## CH3CH2O on EtCp-precovered Ir(111) (1.9 EtCp/nm²), 1.61 nm² cell
RPBE//rev-vdW-DF2 results
remark: the same calculation in rev-vdW-DF2 missed its lab check on clean surfaces
formation energy referenced to gas-phase CH4, H2O and H2: 2.82 eV